formula	symmetry	method	result
Y2NbC2	C2/c	DFT-r2SCAN	shortest Nb–C distance 2.09 angstrom; shortest Y–C distance 2.50 angstrom
Ni6PdAl	P4/mmm	DFT-r2SCAN	formation energy from the elements -0.17 eV per atom